Formula; System; Functional; Remark; Oxygen-17 quadrupolar coupling C_Q [MHz]; Electric-field-gradient (EFG) asymmetry η
a-InGaZnO₄; O atom (bonded to 3 Ga at 1.88 to 1.94 Å), pristine structure from quench run 7; r²SCAN; "such values missed their lab check; a learned potential made the glass"; 6.16; 0.26